ClHSZr (R3m), +2.4% uniaxial strain along [1-100], other dimensions held by r2SCAN+D3(BJ) => strain energy 5.199 meV atom⁻¹, applied uniaxial stress (σ > 0 for tension) 3.981 GPa
Al2CuY (Cmcm) by GGA-PBEsol (remark: without LO-TO splitting) => ω_max(Γ) 359 cm-1
Rb2TeBr4I2 (I4/m) by HSE => heat of formation -1.08 eV per atom
Pd2PtSn (P4/mmm), -4.5% biaxial strain in the (001) plane, other dimensions held by vdW-DF2 => lowest ω_opt(Γ) (< 0 if imaginary) 82.77 cm-1
K2O6Rb2SSe (P3m1) by r2SCAN+D3(BJ) => average ε∞ 2.487, direction-averaged n(0) 1.577, birefringence (ne − no) -0.038
Fr2Mn2BrCl5 (Amm2) by AM05+U (remark: not the ground state) => maximum site-projected spin moment 4.609 Bohr magnetons
N6Sc5Y (P-3m1) by LDA => V/N 11.4 Å^3/atom
CMgZr3 (Pm-3m) by MACE-MPA-0 (machine-learned potential) => longitudinal wave velocity of the polycrystalline aggregate 5.944 km s⁻¹, isotropic aggregate VS 3.255 km s⁻¹, Debye temperature (elastic) 402.4 K
IrPt10Rh (I4/mmm), +1.5% biaxial strain in the (001) plane by PET-OMAD-S (machine-learned potential) => V/N 14.9 Å^3/atom
Pt3Pd3Ag3AlIn2 (Cmm2) by GGA-PBEsol => bulk modulus B 164 GPa
CuLaMg (P4/nmm) by MS0 => heat of formation -0.13 eV per atom
Cd2Cs2SnTe4 (C2/m), -3% uniaxial strain along [100] by GGA-PBEsol (remark: without LO-TO splitting) => ω_max(Γ) 160 cm-1
MgTe7Zn6 (R3m) by GGA-PBEsol => average electron effective mass 0.09 m0
Mo5Ti3 (Im-3m) by GGA-PBEsol => calculated band gap Eg 0.00 eV
AgC6Cu2K3 (C2/m) by GGA-PBEsol (remark: doubtful: it relaxed to a cell whose proportions differ from the given one's by over 8%) => hole conductivity effective mass (directional harmonic mean) 1.076 m0, Voigt–Reuss–Hill shear modulus 17.22 GPa, Hill-averaged Young's modulus 44.34 GPa, maximum zone-centre phonon frequency ω_max of the modelled cell 1965 cm-1, formation energy referenced to the P4/mmm phases of KCuC2 and KAgC2 0.921 meV atom⁻¹, Poisson's ratio (Hill) 0.287
Mg2NbN3 (C2/m) by r2SCAN+D3(BJ)-ATM => heat of formation -1.27 eV per atom
AsAuMg (P6_3mc) by r²SCAN => V/N 19.6 Å^3/atom
TiPdNiGa (F-43m) by LDA => heat of formation -0.60 eV per atom
LaMg (P4/nmm) by HSE => calculated band gap Eg 0.00 eV; vs expt.: LaMg (Pm-3m): band gap = 0 eV (a metal, no gap)
AlCdLaY (F-43m) by MACE-MPA-0 (machine-learned potential) => V/N 27.1 Å^3/atom
Cd2HgSTe2 (P3m1) by PET-OMat-S (machine-learned potential) => lowest ω_opt(Γ) (< 0 if imaginary) 22.15 cm-1, average lattice thermal conductivity at room temperature 1.180 W/m·K, κph(300 K) perpendicular to the c axis 1.262 W/m·K, κL,c(300 K) 1.015 W/m·K, orientation-averaged phonon thermal conductivity at room temperature for isotopically pure material 1.187 W/m·K
Mo3WN4 (P-6m2) by rMS-RPBEl => V/N 10.2 Å^3/atom
Al3As2P (Imm2) by GFN1-xTB (tight binding) => lowest ω_opt(Γ) (< 0 if imaginary) 67.64 cm-1
InNbNi2 (Fm-3m) by HSE (remark: without LO-TO splitting) => ω_max(Γ) 195 cm-1